| compound | system | functional | remark | relative energy with respect to the wurtzite phase [meV per formula unit] |
|---|---|---|---|---|
| (Ca, Ta) co-doped layered hexagonal GaN with 16.7% Ca and 8.33% Ta on the cation sites, layers held flat | relaxed lattice parameters and positions (zero stress), one Ga₃₆Ca₈Ta₄N₄₈ SQS, no configurational averaging | PBEsol | not checked against measurements | 295.4 |
| rocksalt-structured AlN with substitutional Y at a cation fraction of 16.7% | relaxed lattice parameters and positions (zero stress), one Al₄₀Y₈N₄₈ SQS, no configurational averaging | LDA | the same calculation in r2SCAN+rVV10 missed its lab check | 258.6 |
| sphalerite-structure AlN:Dy (4.17 at.% of cations) | relaxed lattice parameters and positions (zero stress), one Al₄₆Dy₂N₄₈ SQS, no configurational averaging | r2SCAN+rVV10 | not checked against measurements | 54.8 |
| zinc blende ZnO with Ti on 2.08% of the cation sites and compensating vacancies on 2.08% of the cation sites | stress-free, one quasi-random Zn46TiO48 cell | r2SCAN+rVV10 | not checked against measurements | 19.4 |
| sphalerite-structure ZnO:Be (4.17 at.% of cations) | relaxed lattice parameters and positions (zero stress), one Zn₄₆Be₂O₄₈ SQS, no configurational averaging | LDA | not checked against measurements | 11.4 |
| rocksalt-structured Ga₀.₇₅Sc₀.₂₅N with substitutional La at a cation fraction of 2.08% | relaxed lattice parameters and positions (zero stress), one Ga₃₅Sc₁₂LaN₄₈ SQS, no configurational averaging | LDA | the same calculation in r2SCAN+rVV10 missed its lab check | 452.6 |
| (Mg, Si)-codoped AlN in the rocksalt structure (4.17% and 4.17% of cation sites, respectively) | relaxed lattice parameters and positions (zero stress), one Al₄₄Mg₂Si₂N₄₈ SQS, no configurational averaging | r²SCAN | the same calculation in r2SCAN+rVV10 missed its lab check | 357.6 |
| vacancy-compensated In-doped rocksalt ZnO (In on 4.17% and vacancies on 2.08% of all cation sites) | relaxed lattice parameters and positions (zero stress), one Zn₄₅In₂O₄₈ SQS, no configurational averaging | r²SCAN | the same calculation in r2SCAN+rVV10 missed its lab check | 162.2 |
| (Mg, Ta)-codoped AlN in the rocksalt structure (8.33% and 4.17% of cation sites, respectively) | relaxed lattice parameters and positions (zero stress), one Al₄₂Mg₄Ta₂N₄₈ SQS, no configurational averaging | r2SCAN+rVV10 | this method missed its lab check | 249.6 |
| (Ca, Si) co-doped layered hexagonal GaN with 8.33% Ca and 8.33% Si on the cation sites, layers held flat | relaxed lattice parameters and positions (zero stress), one Ga₄₀Ca₄Si₄N₄₈ SQS, no configurational averaging | r²SCAN | not checked against measurements | 438.0 |
| calcium and zirconium co-doped zinc blende Al₀.₇₅Sc₀.₂₅N, 2.08 at.% Ca and 2.08 at.% Zr on the cation sublattice | relaxed lattice parameters and positions (zero stress), one Al₃₄Sc₁₂ZrCaN₄₈ SQS, no configurational averaging | PBEsol | not checked against measurements | 108.6 |
| zinc blende GaN with Zn on 6.25% of the cation sites and compensating vacancies on 2.08% of the N sites | stress-free, one quasi-random Ga45Zn3N47 cell | PBEsol | not checked against measurements | -0.3 |
| (Li, In) co-doped layered hexagonal ZnO with 4.17% Li and 4.17% In on the cation sites, layers held flat | relaxed lattice parameters and positions (zero stress), one Zn₄₄Li₂In₂O₄₈ SQS, no configurational averaging | LDA | not checked against measurements | 103.8 |
| h-BN-like Al₀.₆₇Sc₀.₃₃N with 4.17% B substitution on the cation sublattice, layers constrained to be planar | relaxed lattice parameters and positions (zero stress), one Al₃₀Sc₁₆B₂N₄₈ SQS, no configurational averaging | PBEsol | not checked against measurements | 80.0 |
| rocksalt-structured Al₀.₆₇Sc₀.₃₃N with substitutional Ga at a cation fraction of 16.7% | relaxed lattice parameters and positions (zero stress), one Al₂₄Sc₁₆Ga₈N₄₈ SQS, no configurational averaging | LDA | the same calculation in r2SCAN+rVV10 missed its lab check | 92.2 |
| sphalerite-structure GaN:Lu (8.33 at.% of cations) | relaxed lattice parameters and positions (zero stress), one Ga₄₄Lu₄N₄₈ SQS, no configurational averaging | HSE06 on r2SCAN+rVV10 geometries | not checked against measurements | 29.5 |
| (Zn, Zr)-codoped AlN in the rocksalt structure (12.5% and 12.5% of cation sites, respectively) | relaxed lattice parameters and positions (zero stress), one Al₃₆Zn₆Zr₆N₄₈ SQS, no configurational averaging | HSE06 on r2SCAN+rVV10 geometries | the same calculation in r2SCAN+rVV10 missed its lab check | 267.6 |
| vacancy-compensated Hf-doped rocksalt AlN (Hf on 18.8% and vacancies on 6.25% of all cation sites) | relaxed lattice parameters and positions (zero stress), one Al₃₆Hf₉N₄₈ SQS, no configurational averaging | r²SCAN | the same calculation in r2SCAN+rVV10 missed its lab check | 193.0 |
| h-BN-like Ga₀.₇₅Sc₀.₂₅N with 4.17% La substitution on the cation sublattice, layers constrained to be planar | relaxed lattice parameters and positions (zero stress), one Ga₃₄Sc₁₂La₂N₄₈ SQS, no configurational averaging | r2SCAN+rVV10 | not checked against measurements | 267.5 |
| h-BN-like Al₀.₇₅Sc₀.₂₅N with 16.7% In substitution on the cation sublattice, layers constrained to be planar | relaxed lattice parameters and positions (zero stress), one Al₂₈Sc₁₂In₈N₄₈ SQS, no configurational averaging | r²SCAN | not checked against measurements | 185.5 |
| rock salt Al0.67Sc0.33N with Mg on 2.08% of the cation sites and Hf on 2.08% of the cation sites | stress-free, one quasi-random Al30Sc16HfMgN48 cell | r2SCAN+rVV10 | this method missed its lab check | 90.3 |
| sphalerite-structure GaN:Lu (16.7 at.% of cations) | relaxed lattice parameters and positions (zero stress), one Ga₄₀Lu₈N₄₈ SQS, no configurational averaging | r2SCAN+rVV10 | not checked against measurements | 39.4 |
| rock salt AlN with Zn on 8.33% of the cation sites and Zr on 8.33% of the cation sites | stress-free, one quasi-random Al40Zn4Zr4N48 cell | r2SCAN+rVV10 | this method missed its lab check | 295.9 |
| Al₀.₇₅Sc₀.₂₅N with 18.8% cation-site Ge doping compensated by 6.25% cation-site vacancies in the layered-hexagonal (h-BN-type) phase, layers held planar | relaxed lattice parameters and positions (zero stress), one Al₂₄Sc₁₂Ge₉N₄₈ SQS, no configurational averaging | LDA | not checked against measurements | 116.1 |
| h-BN-like ZnO with 33.3% Ca substitution on the cation sublattice, layers constrained to be planar | relaxed lattice parameters and positions (zero stress), one Zn₃₂Ca₁₆O₄₈ SQS, no configurational averaging | HSE06 on r2SCAN+rVV10 geometries | not checked against measurements | 69.9 |
| (Sr, Sn) co-doped layered hexagonal GaN with 8.33% Sr and 8.33% Sn on the cation sites, layers held flat | relaxed lattice parameters and positions (zero stress), one Ga₄₀Sr₄Sn₄N₄₈ SQS, no configurational averaging | r²SCAN | not checked against measurements | 429.1 |
| Al₀.₆₇Sc₀.₃₃N with 18.8% cation-site Ti doping compensated by 6.25% cation-site vacancies in the layered-hexagonal (h-BN-type) phase, layers held planar | relaxed lattice parameters and positions (zero stress), one Al₂₀Sc₁₆Ti₉N₄₈ SQS, no configurational averaging | r2SCAN+rVV10 | not checked against measurements | 9.0 |
| h-BN-like Zn₀.₆₇Mg₀.₃₃O with 16.7% Be substitution on the cation sublattice, layers constrained to be planar | relaxed lattice parameters and positions (zero stress), one Zn₂₄Mg₁₆Be₈O₄₈ SQS, no configurational averaging | LDA | not checked against measurements | 105.9 |
| layered hexagonal (held flat) Al0.75Sc0.25N with In on 2.08% of the cation sites | stress-free, one quasi-random Al35Sc12InN48 cell | r2SCAN+rVV10 | not checked against measurements | 124.4 |
| h-BN-like GaN with 25% La substitution on the cation sublattice, layers constrained to be planar | relaxed lattice parameters and positions (zero stress), one Ga₃₆La₁₂N₄₈ SQS, no configurational averaging | LDA | not checked against measurements | 365.8 |
| sphalerite-structure Al₀.₇₅Sc₀.₂₅N:Ga (33.3 at.% of cations) | relaxed lattice parameters and positions (zero stress), one Al₂₀Ga₁₆Sc₁₂N₄₈ SQS, no configurational averaging | LDA | not checked against measurements | 72.4 |
| layered hexagonal (held flat) AlN with Mg on 33.3% of the cation sites and V on 16.7% of the cation sites | stress-free, one quasi-random Al24Mg16V8N48 cell | HSE06 on r2SCAN+rVV10 geometries | not checked against measurements | 52.0 |